Computed values

orthorhombic GaAu$_2$Ni (#47) by hybrid DFT (HSE06) (remark: without LO-TO splitting) -> ω$_{max}$(Γ) 191 cm-1
rhombohedral CdB$_2$SiO$_6$ (#148) by vdW-DF2 (remark: doubtful: it includes the strain energy of another functional's geometry) -> enthalpy of formation -2.36 eV per atom